DFT results

## Hf2MoCo [P4/mmm]
r2SCAN meta-GGA results
density of states at the Fermi level: 0.76 per eV per atom

## TaSb2 (tantalum diantimonide) [I4/mcm]
r2SCAN meta-GGA results
interband contribution to ε2 at 0.5 eV: 60
interband contribution to ε2 at 0.75 eV: 35
interband contribution to ε2 at 1 eV: 22
interband contribution to ε2 at 1.25 eV: 13
interband contribution to ε2 at 1.5 eV: 17
interband contribution to ε2 at 2 eV: 24

## CeZrGe2O8 [I-4m2]
r2SCAN+SOC results
r2SCAN band gap with spin-orbit coupling: 2.12 eV

## Sm6Co2Ga [Immm]
r2SCAN meta-GGA results
remark: metallic, and in good metals electrons carry most of the heat
K/G: 2.20
longitudinal speed of sound: 3.19 km/s
transverse sound velocity: 1.70 km/s
average sound velocity: 1.89 km/s
θD: 191 K
lower limit of lattice thermal conductivity: 0.42 W/(m·K)

## double perovskite strontium copper tellurate
HSE06 hybrid DFT results
theoretical direct band gap: 3.67 eV
theoretical fundamental gap including spin–orbit effects: 3.52 eV

## La3ScS6 [R-3]
r2SCAN+rVV10 results
modulus of hydrostatic compression: 60.9 GPa

## RbBiZnO3 [P21/m]
r2SCAN meta-GGA results
energy separation between the two highest valence bands: 0.28 eV

## Ba2MgIn4Al3 [P-4m2]
r2SCAN meta-GGA results
real part of the dielectric function at 633 nm: 0.63
imaginary part of the dielectric function at 633 nm: 28

## LaRh2IrGa4 [R-3m]
r2SCAN meta-GGA results
Ir 5d orbital occupancy per atom: 8.1
centroid of the occupied Ir 5d PDOS (EF = 0): -3.19 eV
Ga 4s orbital occupancy per atom: 1.1
centroid of the occupied Ga 4s PDOS (EF = 0): -7.11 eV
Ga 4p orbital occupancy per atom: 2.0
centroid of the occupied Ga 4p PDOS (EF = 0): -3.69 eV

## La4Cu3Ag [Pmm2]
r2SCAN meta-GGA results
bulk modulus: 49 GPa

## SrPtH3 [C2/c]
r2SCAN meta-GGA results
average electron effective mass: 0.43 m0

## Ti2NbIr [P4_2/mmc]
r2SCAN meta-GGA results
hyperbolic spectral bandwidth Δ(ħω): 0.00 eV
mean imaginary dielectric constant ε₂ due to interband transitions at wavelengths of 800 to 2500 nm: 50